First-principles data

Calculations on Co2Tl2B2O7 in P-31c with PBE+U yield a length of lattice vector a of 5.028 angstrom and a unit-cell parameter c of 16.31 angstrom.